Calculated properties

With harmonic transition-state theory on RPBE//rev-vdW-DF2, we obtain for O2* → 2 O* on CO-precovered Rh(111) (6.0 CO/nm²) (slab area 1.01 × 10⁻¹⁴ cm² per cell) a log10 of the forward rate constant in s⁻¹ (200 °C) of 11.8, a log10 of the forward rate constant in s⁻¹ (300 °C) of 12.0, a log10 of the forward rate constant in s⁻¹ (400 °C) of 12.2 and a log10 of the backward rate constant in s⁻¹ (300 °C, per site at unit coverages) of -6.4.

Calculations on CH3CH(CH3)CH(CH3)CH3(ads) → CH3CH(CH3)C(CH3)CH3(ads) + H(ads) on the Ru(10-11) surface with harmonic transition-state theory on optB88-vdW//rev-vdW-DF2 (remark: the same calculation in rev-vdW-DF2 missed its lab check on barriers) yield a log10 of the forward rate constant in s⁻¹ (200 °C) of 4.1, a log10 of the forward rate constant in s⁻¹ (300 °C) of 5.5, a log10 of the forward rate constant in s⁻¹ (400 °C) of 6.5, a log10 of the backward rate constant in s⁻¹ (300 °C, per site at unit coverages) of 6.0 and a log10 of the reaction probability per collision from the gas (300 °C) of -2.9.

Calculations on the step CoCl* + H* ⟶ HCl* + Co* on the Co(0001) slab with harmonic transition-state theory on rev-vdW-DF2 (remark: this method missed its lab check on barriers; probably too high; no saddle, and the path may rise further) yield a log10 of the forward rate constant in s⁻¹ (200 °C, per site at unit coverages) of -5.7, a log10 of the forward rate constant in s⁻¹ (300 °C, per site at unit coverages) of -2.0, a log10 of the forward rate constant in s⁻¹ (400 °C, per site at unit coverages) of 0.5 and a log10 of the backward rate constant in s⁻¹ (300 °C, per site at unit coverages) of 11.4.

With harmonic transition-state theory on rev-vdW-DF2, we obtain for CCCHCHO(ads) → CCCHCO(ads) + H(ads) on the Cu(111) surface (remark: this method missed its lab check on barriers) a log10 of the forward rate constant in s⁻¹ (200 °C) of 3.3, a log10 of the forward rate constant in s⁻¹ (300 °C) of 5.1, a log10 of the forward rate constant in s⁻¹ (400 °C) of 6.4 and a log10 of the backward rate constant in s⁻¹ (300 °C, per site at unit coverages) of 11.2.